First-principles data

r²SCAN+rVV10 run on MeSO3H adsorbed on bare Cu(111), adsorbed as the whole molecule, 1.14 per square nanometre finished: shortest bond from adsorbate O to surface Cu = 2.13 Å, largest change in S-O bond length on adsorption = 0.033 Å, largest change in O-H bond length on adsorption = 0.028 Å
r2SCAN run on amorphous In-Ga-Zn oxide (In:Ga:Zn = 1:3:2), O atom (bonded to 1 In, 1 Ga and 1 Zn; 3.29 Å from the defect) at an O vacancy holding two H (charge +2; as one H on metal and a hydroxyl; the missing O was bonded to 1 In, 1 Ga and 2 Zn; nearest metals Ga at 1.7 Å, Zn at 2.1 Å, Zn at 2.3 Å, In at 2.8 Å and Ga at 3.5 Å) (remark: not checked against measurements; a learned potential made the glass; without the cell's charged background, about 0.2 eV higher per unit of positive charge; with the core hole its sign may differ) finished: initial-state O 1s binding-energy shift (relative to its element's mean in the defect-free film) = 0.28 eV, initial-state O 1s binding-energy shift (relative to the same atom without the defect) = 0.03 eV
r²SCAN+rVV10 run on a regular Zr-O bond near the interface of amorphous ZrO2 on amorphous SiO2, 2.1 Å into the amorphous ZrO2 from interface 1, total charge 0, reaction: Zr-O + H2O → Zr-OH + H-O (remark: one path at one site in one model; the bonds that change differ from those named; an end point may not be fully relaxed; may include a change elsewhere in the stack; more than one step, with one saddle converged; not checked against measurements) finished: forward barrier = 1.78 eV
r²SCAN on HSE06 geometries run on α-quartz silicon(IV) oxide in P3221, No. 154, defect pair of magnesium substituting for silicon and nitrogen substituting for oxygen, charge -1, spin 1, about C1 symmetry, nucleus: O with 1 Si at 1.56 Å and 1 Mg at 1.86 Å, 2.91 Å from the atom with the most spin (remark: in a test radical the isotropic part was over 25% off the all-electron value) finished: isotropic ¹⁷O hyperfine coupling a = -4.77 MHz, axial ¹⁷O hyperfine coupling b (A∥ = a + 2b) = -2.40 MHz
r²SCAN-D4//PBE0-D3(BJ) run on gas-phase reaction Ti(OEt)4 → TiH(OEt)3 + MeCHO (remark: not checked against measurements) finished: reaction enthalpy at 298 K = 218.5 kJ/mol
r²SCAN on r²SCAN+rVV10 geometries run on amorphous InGaZnO4 surface at a coverage of 6.9 OH per nm², F atom (in F6Mo; bonded to Mo; one of 3 alike) of reacted MoF6 (turned into F6MoO (with O from the slab, on In and Zn)), adsorption density 0.86 nm⁻² (remark: one small patch, and a learned potential made the glass; the surface is metastable, as it has a lower form; other products may be lower; less sure, as electrons probably drifted into a level that the hole pulls down) finished: Bader charge of F (with the core hole, counting its charge) = 0.06 e, adsorbate's gain of Bader electrons with the core hole (which overstates the charge transfer) = 0.28
HSE06 run on Si (elemental silicon), defect pair of substitutional boron and a manganese interstitial defect, charge 0, spin 2, about Cs symmetry, nucleus: Si with 4 Si at 2.35 to 2.47 Å and 1 Mn at 2.41 Å, 2.41 Å from the atom with the most spin (remark: the isotropic part lacks core polarization) finished: isotropic ²⁹Si hyperfine coupling a = 12.7 MHz, axial ²⁹Si hyperfine coupling b (A∥ = a + 2b) = 1.60 MHz
rev-vdW-DF2//r²SCAN+rVV10 run on TiN(111), with a full layer of O in the places of the next N, and H on one O in three, carrying the product of O-H* + MoO2Cl2 → O-MoO2Cl* + HCl, reaction MoO2Cl* + H2 → MoHO2* + HCl, 0.93 nm² cell (remark: not checked against measurements) finished: reaction energy (from the separated reactants to the separated products) = 1.38 eV
DD-r²SCAN run on monoclinic gallium sesquioxide, arsenic substituting for oxygen, oxygen site having 3 gallium neighbours, mean distance 1.87 Å, excess of spin-up over spin-down worth 1 μB at charge +2 and 0 μB at charge +1, charge +2 relaxed to a metastable form (remark: one charge is never the lowest (negative U)) finished: transition level above valence band (+2/+1) = 1.87 eV, transition level below conduction band (+2/+1) = 3.67 eV
rev-vdW-DF2 run on Mo(NH3)(PF3)2 bound to the (001) face of β-Mo2N terminated by both molybdenum and nitrogen (remark: some starts fell apart, so it may be short-lived) finished: Mo-N bond length within the adsorbate = 2.27 Å
HSE06 on r²SCAN geometries run on amorphous indium-gallium oxide (1:2 In:Ga), O atom (bonded to 1 In and 2 Ga at 1.88 to 2.06 Å), quenched sample no. 1, free of defects (remark: such values missed their lab check; a learned potential made the glass) finished: quadrupole coupling C_Q of ¹⁷O = 4.30 MHz
PBEsol on r²SCAN+rVV10 geometries run on Si on the Hf sublattice at the 180° domain boundary on (010) in polar orthorhombic Hf0.5Zr0.5O2 (Pca2_1, No. 29), with the tetragonal pattern kept and the polar layers in register, cations ordered in planes that alternate along c, at +1% biaxial strain across the polar axis, charge 0, defect at (0, 0, 0) of the non-polar parent's cell, one defect per 53 Å² of wall, wall moving with oxygen staying in its cation tetrahedron (remark: not checked against measurements) finished: barrier for the same area of wall without the defect = 0.179 eV
optB88-vdW//rev-vdW-DF2 run on CH3N(CH)NH2* on Ru(0001) (remark: the same calculation in rev-vdW-DF2 missed its lab check) finished: formation energy (against CH4(g), NH3(g) and H2(g)) = 2.20 eV
r²SCAN+rVV10 run on 60°-aligned WSe2 (bottom)/MoSe2 (top) heterobilayer with stacking order AbA-CbC, registry given bottom first, anions in caps, strained to a shared lattice constant a (remark: not checked against measurements) finished: energy relative to AbA BaB stacking = 21.45 meV per unit cell, interlayer spacing between the facing atomic planes = 3.363 Å, electrostatic potential step (vacuum above minus below) = -33.1 mV, interlayer shear mode of rigid layers = 10.9 cm-1, interlayer breathing mode of rigid layers = 24.7 cm-1, electron transfer from the lower layer to the upper = 0.96 ×10¹² cm⁻²
HSE06 on r²SCAN+rVV10 geometries run on monolayer Ga2S3 in the α-In2Se3 structure, at +4% biaxial strain, in a form with sixfold metals and the middle anion centred (AbCaB), on the polar form's lattice (remark: not checked against measurements) finished: energy relative to the polar form = 691.50 meV per 5-atom cell
RPBE//rev-vdW-DF2 run on *SiH3SiH2SiH2 → *SiH3SiH2 + *SiH2 on the Si-terminated (110) facet of Mo5Si3 (remark: not checked against measurements; a bond is so stretched that an adsorbate may be little more than its pieces) finished: reaction energy (each species adsorbed separately) = -0.65 eV
r²SCAN+rVV10 run on antipolar Pbca HfO2 (211) slab in vacuum (5 cation layers), indexed using lattice parameters 10.0, 5.2 and 5.0 Å, applied biaxial strain of -1.5%, nothing adsorbed (remark: the same calculation in HSE06 missed its lab check; the k-mesh can miss a band edge) finished: ionisation energy (from the bulk band edge, mean of both faces) = 7.75 eV
binary-encounter-Bethe (BEB) theory on Hartree-Fock orbitals with an ωB97M-V threshold run on gaseous Zn(MeCp), name: (methylcyclopentadienyl)zinc (remark: not checked against measurements) finished: total electron-impact ionization cross section at 50 eV = 15.6 Å², total electron-impact ionization cross section at 70 eV = 16.4 Å², total electron-impact ionization cross section at 100 eV = 15.9 Å², total electron-impact ionization cross section at 200 eV = 12.8 Å², total electron-impact ionization cross section at 500 eV = 7.78 Å², total electron-impact ionization cross section at 1000 eV = 4.82 Å²
optB88-vdW//rev-vdW-DF2 run on CH3CH2CH2 on Al/Rh-terminated RhAl(110) (remark: the same calculation in rev-vdW-DF2 missed its lab check) finished: formation energy (against CH4(g) and H2(g)) = 1.72 eV
PBE0-D3(BJ)/SMD//B3LYP-D4 run on aqueous cleavage of the Si-Cl bond of Si(OSiH3)2(OH)-Cl (a cluster model of SiO2 with leftover Cl) by F⁻, associative pathway, 3 additional explicit waters, etchant concentration 1 mol/L (remark: this method missed its lab check; the change with temperature is unreliable) finished: log10 of the Eyring rate per bond in s⁻¹ (80 °C, 1 mol/L of etchant) = 6.1
r²SCAN ΔSCF on r²SCAN+rVV10 geometries run on Mo(110) (clean surface), N atom (in C8H24N4Ta; bonded to 2 C and Ta; one of 2 alike) of reacted Ta(NMe2)5 (split into C8H24N4Ta (on Mo) and C2H6N (on Mo)), adsorption density 0.89 nm⁻² (remark: not checked against measurements; other products may be lower) finished: initial-state part of the N 1s shift (relative to N bonded to 2 C and Ta in gaseous Ta(NMe2)5, the mean over its unlike such atoms, after adding the adsorbate-free surface's work function) = 1.53 eV
r²SCAN+rVV10 run on N dangling bond bonded to three Ga, close to the interface of Si3N4 on polar GaN faces, 0.8 Å into the GaN from interface 2, the N face, (000-1), of GaN against Si3N4, total charge 0, reaction: N• + H2 → N-H + H (remark: one path at one site in one model; the released atom ends up bonded, not free; the start is hardly a minimum; the reactants have a lower arrangement; not checked against measurements) finished: forward barrier = 0.00 eV
r²SCAN+rVV10 run on metal-ferroelectric-metal stack of (111)-oriented Pca2_1 ZrO2 and N-terminated VN(111) at zero bias, 6 cation layers, rock-salt VN strained to match the film, abrupt interfaces, single domain, polarization referenced to cubic fluorite (remark: this method missed its lab check; the electrode is strained by up to 6.5%; an electrode reconstructed; includes any change in the interface's bonding) finished: change in the electron barrier on polarization switching (pointing away from the electrode minus toward it) = -0.36 eV, change in the electron barrier on polarization switching (pointing away from the electrode minus toward it, scaled to a thick film) = -0.32 eV, effective screening length = -0.044 Å
scalar-relativistic r²SCAN run on free pair of neutral germanium and mercury atoms, lowest-energy electronic solution found, head-on encounter, energy as E_CM (remark: not checked against measurements) finished: distance of closest approach (at 1000 eV) = 0.683 Å, distance of closest approach (at 3000 eV) = 0.504 Å
PBE0-D3(BJ)/SMD//B3LYP-D4 run on the aqueous cleavage of the Ti-O bond of Ti(OH)3-OSi(OH)3 (a cluster model of a silicate of Ti) by H3PO4, 3 further explicit waters, etchant at 1 mol/L, a path on which the metal first binds the new group (remark: this method missed its lab check; the metal has fewer neighbors than in many solids, so may react far more easily than its film; the metal may hold too few waters; ωB97M-V's barriers on metals are below measured ones; forms with a further bridge, which can be much lower, were left out) finished: Gibbs energy barrier at 25 °C (largest rise from the reactants or any minimum reached first, even off the path) = 44.4 kJ/mol, log10 of the Eyring rate per bond in s⁻¹ (25 °C, 1 mol/L of etchant) = 5.0
r²SCAN+rVV10 run on single Cu adatom on Au-substituted Co(0001) (Au in 1/4 of the top layer) (remark: not checked against measurements; the added element's arrangement is assumed) finished: hopping diffusion barrier in the easiest direction = 0.282 eV
r²SCAN-D4//ωB97X-D3(BJ) run on gas-phase dissociative electron attachment e⁻ + SiF3(SMe) → SiF2(SMe)⁻ + F (remark: not checked against measurements) finished: thermochemical threshold energy at 0 K = 4.70 eV
PBEsol run on Y-doped tetragonal (P42/nmc) ZrO2 with Y on 6.25% of cation sites and compensating vacancies on 1.56% of O sites, epitaxially strained to the (111) plane of the polar phase at +1% biaxial strain, in its own lowest-energy orientation, single Zr30Y2O63 SQS (remark: not checked against measurements) finished: shortest edge of the pseudocubic cell = 5.099 Å, middle edge of the pseudocubic cell = 5.109 Å, longest edge of the pseudocubic cell = 5.199 Å
optB88-vdW//rev-vdW-DF2 run on AlH2Br adsorbed on W(110) (remark: the same calculation in rev-vdW-DF2 missed its lab check; some starts fell apart, so it may be short-lived) finished: adsorption energy (negative if bound) = -3.29 eV, formation energy (against Al(s), HBr(g) and H2(g)) = -3.67 eV
transition-state theory on rev-vdW-DF2//r²SCAN+rVV10 run on bare Ir(111), reaction TaCl5 → TaCl4* + Cl* (dissociative adsorption), 1.02 nm² cell (remark: r2SCAN+rVV10 missed its lab check on barriers) finished: log10 of the rate constant of crossing the barrier in s⁻¹ (from the adsorbed state, 100 °C) = 9.6, log10 of the rate constant of crossing the barrier in s⁻¹ (from the adsorbed state, 200 °C) = 10.3, log10 of the rate constant of crossing the barrier in s⁻¹ (from the adsorbed state, 300 °C) = 10.8, log10 of the rate constant of crossing the barrier in s⁻¹ (from the adsorbed state, 400 °C) = 11.1
HSE06 run on (C_O + F) near the a-SiO2/a-InGaZnO4 interface (model 2), z = 2.0 Å into amorphous InGaZnO4, with z = 0 at interface 1 (remark: one site in one model; one charge is only metastable; the glass itself may hold the carrier; includes a wider rearrangement of the stack; this method missed its lab check) finished: transition level above valence band of amorphous InGaZnO4 (+3/+2) = 3.40 eV, transition level above valence band of amorphous InGaZnO4 (+3/+1) = 2.70 eV
LAK on r²SCAN geometries run on non-crystalline In–Ga–Zn oxide with [In]:[Ga]:[Zn] = 5:1:6, O atom (bonded to 1 In and 3 Zn; 3.16 Å from the defect) at interstitial H (charge -1; as H on metal; nearest metals Zn at 1.6 Å, In at 2.0 Å, Zn at 3.0 Å, Ga at 3.1 Å and Zn at 3.2 Å) (remark: such values missed their lab check; a learned potential made the glass; usually not the lowest form at this charge) finished: quadrupole coupling C_Q of ¹⁷O = 2.11 MHz